Crystal & System & Method & Remark & Result \\
\hline
gaseous [ScCl3]2 & - & PBE0-D3(BJ) & - & molecular dipole moment 0.01 D; E$_{HOMO}$ -9.41 eV; calculated ε$_{LUMO}$ − ε$_{HOMO}$ 5.99 eV; ZPE 22.5 kJ/mol; standard molar entropy S°_m(298 K) 488 J/(mol K); harmonic wavenumber of the most intense infrared absorption 483 cm-1 \\
gaseous SnH2(NH3) & name: amminedihydridotin & ωB97M-V without VV10//ωB97X-D3(BJ) & - & electric dipole moment 4.57 D \\
gaseous In(acac)3 & acac: acetylacetonato & PBE0-D3(BJ) & - & molecular dipole moment 0.10 D; E$_{HOMO}$ -6.55 eV; calculated ε$_{LUMO}$ − ε$_{HOMO}$ 5.39 eV; ZPE 887.1 kJ/mol; standard molar entropy S°_m(298 K) 735 J/(mol K); harmonic wavenumber of the most intense infrared absorption 1652 cm-1 \\
gaseous Al(N(CH3)2)2Cl & - & PBE0-D3(BJ) & - & μ 2.15 D; E$_{HOMO}$ -6.22 eV; calculated HOMO–LUMO separation 5.77 eV; zero-point energy 437.9 kJ/mol; S° at 298 K 441 J/(mol K) \\
gaseous Ti(C5Me5)(OiPr)3 & - & PBE0-D3(BJ) & - & molecular dipole moment 1.74 D; E$_{HOMO}$ -6.07 eV; calculated ε$_{LUMO}$ − ε$_{HOMO}$ 5.54 eV; ZPE 1357.8 kJ/mol; standard molar entropy S°_m(298 K) 808 J/(mol K); harmonic wavenumber of the most intense infrared absorption 1214 cm-1 \\
isolated system of one neutral zinc atom and one neutral ruthenium atom & lowest-energy state found, μ > 0 for Ru(δ+) polarity & scalar-relativistic r²SCAN & - & μ at 2.2 Å separation 0.20 D; μ at 2.4 Å separation 0.05 D \\
gaseous Ir(Me-amd)(C2H4)2 & name: (N,N'-dimethylacetamidinato)bis(ethylene)iridium & ωB97M-V without VV10//ωB97X-D3(BJ) & - & electric dipole moment 3.29 D \\
gaseous HfCl(OMe)3 & name: chlorotrimethoxohafnium & ωB97M-V without VV10//ωB97X-D3(BJ) & - & electric dipole moment 3.49 D \\
gaseous Ni(EtCp)H & name: (ethylcyclopentadienyl)hydridonickel & ωB97M-V without VV10//ωB97X-D3(BJ) & - & electric dipole moment 1.75 D \\
gaseous PbOF2 & name: difluorooxolead & ωB97M-V without VV10//ωB97X-D3(BJ) & - & electric dipole moment 0.21 D \\
gaseous MoHCl3 & - & PBE0-D3(BJ) & - & molecular dipole moment 0.40 D; E$_{HOMO}$ -7.33 eV; calculated ε$_{LUMO}$ − ε$_{HOMO}$ 3.93 eV; ZPE 26.8 kJ/mol; standard molar entropy S°_m(298 K) 354 J/(mol K); harmonic wavenumber of the most intense infrared absorption 467 cm-1 \\
gaseous As(NH2)2 & name: diamidoarsenic & ωB97M-V without VV10//ωB97X-D3(BJ) & - & electric dipole moment 0.10 D \\
isolated system of one neutral silicon atom and one neutral zinc atom & lowest-energy state found, μ > 0 for Zn(δ+) polarity & scalar-relativistic r²SCAN & - & μ at 0.2 Å separation 0.52 D; μ at 0.25 Å separation -5.45 D; μ at 0.3 Å separation -4.01 D; μ at 0.35 Å separation -0.26 D; μ at 0.4 Å separation 0.90 D; μ at 0.45 Å separation 1.23 D \\
gaseous MoO2((CH3)3CNH)Br & - & ωB97X-D3(BJ) & - & electric dipole moment 4.97 D \\
gaseous SnMe3(NMe2) & - & PBE0-D3(BJ) & - & molecular dipole moment 1.00 D; E$_{HOMO}$ -5.69 eV; calculated ε$_{LUMO}$ − ε$_{HOMO}$ 5.30 eV; ZPE 496.2 kJ/mol; standard molar entropy S°_m(298 K) 472 J/(mol K); harmonic wavenumber of the most intense infrared absorption 2927 cm-1 \\
gaseous MoO(OSi(OSiH3)3)(OH)Br2 & - & ωB97X-D3(BJ) & - & electric dipole moment 2.65 D \\
isolated system of one neutral zinc atom and one neutral niobium atom & lowest-energy state found, μ > 0 for Nb(δ+) polarity & scalar-relativistic r²SCAN & - & μ at 0.7 Å separation 3.81 D; μ at 0.8 Å separation 4.23 D; μ at 0.9 Å separation 4.57 D; μ at 1 Å separation 5.61 D; μ at 1.1 Å separation 5.42 D; μ at 1.2 Å separation 5.14 D \\
gaseous WOF4(NH3) & - & PBE0-D3(BJ) & - & molecular dipole moment 5.00 D; E$_{HOMO}$ -10.16 eV; calculated ε$_{LUMO}$ − ε$_{HOMO}$ 7.06 eV; ZPE 135.4 kJ/mol; standard molar entropy S°_m(298 K) 390 J/(mol K); harmonic wavenumber of the most intense infrared absorption 675 cm-1 \\
gaseous Co(tBu-dad)2 & from the crystal with space group P212121, 4 formula units per primitive cell & rev-vdW-DF2 & - & electric dipole moment 0.01 D; mean r(Co–N) 1.891 angstrom \\
gaseous [Mo(OiPr)4]2 & - & PBE0-D3(BJ) & a ground state's spin is unsure & molecular dipole moment 0.15 D; E$_{HOMO}$ -5.01 eV; calculated ε$_{LUMO}$ − ε$_{HOMO}$ 3.86 eV; ZPE 2069.1 kJ/mol; standard molar entropy S°_m(298 K) 1130 J/(mol K); harmonic wavenumber of the most intense infrared absorption 3131 cm-1 \\
isolated system of one neutral lithium atom and one neutral argon atom & lowest-energy state found, μ > 0 for Ar(δ+) polarity & scalar-relativistic r²SCAN & - & μ at 1.2 Å separation 3.29 D; μ at 1.3 Å separation 3.44 D; μ at 1.4 Å separation 3.57 D; μ at 1.5 Å separation 3.67 D; μ at 1.6 Å separation 3.74 D; μ at 1.8 Å separation 3.76 D \\
isolated system of one neutral hydrogen atom and one neutral rhenium atom & lowest-energy state found, μ > 0 for Re(δ+) polarity & scalar-relativistic r²SCAN & - & μ at 0.3 Å separation 0.28 D; μ at 0.35 Å separation 0.35 D; μ at 0.4 Å separation 0.41 D; μ at 0.45 Å separation 0.46 D; μ at 0.5 Å separation 0.51 D; μ at 0.6 Å separation 0.61 D \\
isolated system of one neutral zinc atom and one neutral lutetium atom & lowest-energy state found, μ > 0 for Lu(δ+) polarity & scalar-relativistic r²SCAN & - & μ at 0.35 Å separation -1.59 D; μ at 0.4 Å separation 2.15 D; μ at 0.45 Å separation 2.18 D; μ at 0.5 Å separation 1.55 D; μ at 0.6 Å separation 3.05 D; μ at 0.7 Å separation 3.64 D \\
gaseous BrF3 & name: bromine trifluoride & ωB97M-V without VV10//ωB97X-D3(BJ) & - & electric dipole moment 1.41 D \\
gaseous SiH2(C2H4) & name: (ethylene)dihydridosilicon & ωB97M-V without VV10//ωB97X-D3(BJ) & - & electric dipole moment 0.01 D \\
gaseous Hf(SH)4 & name: tetrakis(sulfanyl)hafnium & ωB97M-V without VV10//ωB97X-D3(BJ) & - & electric dipole moment 0.01 D \\
gaseous GeH3(OiPr) & name: isopropoxygermane & ωB97M-V without VV10//ωB97X-D3(BJ) & - & electric dipole moment 1.14 D \\
gaseous Ir(chd)Cl & chd: 1,3-cyclohexadiene & ωB97X-D3(BJ) & - & electric dipole moment 4.55 D \\
an isolated pair of neutral Mn and Cs atoms & lowest electronic state found, positive if the Cs end is positive & scalar-relativistic r²SCAN & - & μ at 0.3 Å separation 0.99 D; μ at 0.35 Å separation 0.47 D; μ at 0.4 Å separation 1.22 D; μ at 0.45 Å separation -0.11 D; μ at 0.5 Å separation -0.47 D; μ at 0.6 Å separation -0.65 D \\
gaseous TaHCl & name: chlorohydridotantalum & ωB97M-V without VV10//ωB97X-D3(BJ) & a ground state's spin is unsure & electric dipole moment 1.73 D \\
gaseous Cu(hfac)(py) & hfac: hexafluoroacetylacetonato, py: pyridine & PBE0-D3(BJ) & - & molecular dipole moment 8.64 D; E$_{HOMO}$ -6.00 eV; calculated ε$_{LUMO}$ − ε$_{HOMO}$ 3.85 eV; ZPE 415.7 kJ/mol; standard molar entropy S°_m(298 K) 595 J/(mol K); harmonic wavenumber of the most intense infrared absorption 1183 cm-1 \\
gaseous Si(OH)(OSiH3)2(OSiCl2(CH2CH2CH3)) & - & ωB97X-D3(BJ) & - & electric dipole moment 1.75 D \\